Calculated properties

HfZr2SiO8 [Pm] | DFT (PBEsol) | enthalpy of formation -3.2 eV/atom
Co3PtGeSi3 [R3] | MACE-MPA-0 (machine-learned potential) | enthalpy of formation -0.4 eV/atom
WSi2 (tungsten disilicide) [P6/mmm] | r2SCAN meta-GGA (remark: doubtful: it includes the strain energy of another functional's geometry) | enthalpy of formation 0.4 eV/atom; vs expt.: WSi2 (tetragonal, I4/mmm): formation enthalpy = -22.4 kcal/mol, or -0.324 eV/atom
Mo3C2Si [P63/mmc] | DFT (PBEsol) | enthalpy of formation -0.1 eV/atom
In3Au2Ag [P3m1] | DFT (PBEsol) | enthalpy of formation 0.0 eV/atom
ordered SnS1.4Se0.6 [P3m1], P3m1 ordering, 20% unlike pairs | r2SCAN+D3(BJ) | enthalpy of formation -0.5 eV/atom
NbW3S6Se2 [P3m1] | MACE-MPA-0 (machine-learned potential) (remark: doubtful: it includes the strain energy of another functional's geometry) | enthalpy of formation -0.8 eV/atom
ordered Sn0.3Ge0.3Si0.4 [Imm2] | revPBE (remark: doubtful: it includes the strain energy of another functional's geometry) | enthalpy of formation 0.1 eV/atom